First-principles data

## atomic O on Co(0001)-(1×1)-H (H in fcc hollows), coverage 1.19 per nm²
r2SCAN+rVV10 results
remark: at best metastable, as a reacted form is lower in r2SCAN+rVV10; a bond of the surface opens
shortest bond from adsorbate O to surface Co: 1.85 angstrom